DFT results

crystal	functional	valence offset (film less substrate) [eV]	conduction offset (film less substrate) [eV]
hexagonal GaN(10$\bar{1}$0) deposited on orthorhombic YFeO$_{3}$(110)	r2SCAN+rVV10 with HSE06 band edges	0.826	0.395
cubic BaS(100) deposited on tetragonal AuBr(001)	r2SCAN+rVV10 with HSE06 band edges	0.246	0.808